First-principles data

- rhombohedral lead metaniobate (space group R3m): DFT-r2SCAN m$_{e}$* 8.10 m_e
- NiIn2PuO8 (space group C2/m): r²SCAN+U m$_{e}$* 1.50 m_e
- orthorhombic RbScF$_{4}$ (space group Cmcm): DFT-r2SCAN m$_{e}$* 4.30 m_e
- Ag6BrF7 (space group R3): DFT-r2SCAN m$_{e}$* 4.00 m_e
- monoclinic Tl$_{2}$HfBr$_{4}$Cl$_{2}$ (space group C2/m): r²SCAN+rVV10 m$_{e}$* 1.50 m_e
- Fr2LiScF6 (space group Fm-3m): DFT-r2SCAN m$_{e}$* 24.00 m_e
- triclinic CsMn(CO$_{3}$)$_{2}$ (space group P$\bar{1}$): r²SCAN+U m$_{e}$* 14.00 m_e
- tetragonal Mn$_{2}$HfS$_{4}$ (space group P4$_{1}$22): DFT-r2SCAN m$_{e}$* 0.41 m_e
- PrNdO2S (space group P3m1): DFT-r2SCAN m$_{e}$* 0.67 m_e
- orthorhombic Ca$_{3}$In$_{2}$Sb$_{4}$ (space group Pnnm): r²SCAN+rVV10 m$_{e}$* 0.30 m_e
- triclinic Li$_{4}$FeCrO$_{6}$ (space group P1): r²SCAN+U m$_{e}$* 9.30 m_e
- monoclinic CsPb(BF$_{4}$)$_{3}$ (space group Cm): DFT-r2SCAN m$_{e}$* 4.10 m_e
- Ca5Ge2N6 (space group C2/m): DFT-r2SCAN m$_{e}$* 0.36 m_e
- rhombohedral K$_{3}$Y$_{3}$TcO$_{8}$ (space group R$\bar{3}$m): DFT-r2SCAN m$_{e}$* 5.40 m_e
- trigonal Al$_{2}$WO$_{6}$ (space group P$\bar{3}$1m): DFT-r2SCAN m$_{e}$* 2.30 m_e
- monoclinic double perovskite Sr$_{2}$HoSbO$_{6}$: DFT-r2SCAN m$_{e}$* 0.43 m_e
- monoclinic Na$_{2}$MgZr$_{2}$Se$_{6}$ (space group C2/m): r²SCAN+rVV10 m$_{e}$* 0.74 m_e
- C5H6ClN3O (space group Pnma): r²SCAN+rVV10 m$_{e}$* 5.80 m_e
- monoclinic C$_{7}$H$_{12}$AlBCl$_{6}$N$_{2}$ (space group P2$_{1}$): r²SCAN+rVV10 m$_{e}$* 37.00 m_e
- Fe5O7 (space group Cm): r²SCAN+U m$_{e}$* 2.60 m_e
- HoInSnCl6 (space group P312): r²SCAN+rVV10 m$_{e}$* 1.60 m_e
- monoclinic NaAgVBr$_{6}$ (space group C2): r²SCAN+U+rVV10 m$_{e}$* 2.20 m_e
- SrCrTeO6 (space group P312): DFT-r2SCAN m$_{e}$* 34.00 m_e
- Li2PbTiO4 (space group Pmn21): DFT-r2SCAN m$_{e}$* 0.93 m_e